We ran PBE+D3(BJ) on As3P (Cm) and found that its volume is 20.7 Å³/atom.

We ran DFT-PBEsol on scandium indium aluminum nitride (Sc2InAl3N6) (P31m) and found that its volume is 12.5 Å³/atom.